Computed values

crystal  symmetry  functional  remark  D(E) averaged from about 0.2 eV below to about 0.2 eV above EF [states/eV per atom]
Bi₅CN₄  I4/m, #87  r2SCAN-L  doubtful: it relaxed to a cell whose proportions differ from the given one's by over 8%  0.131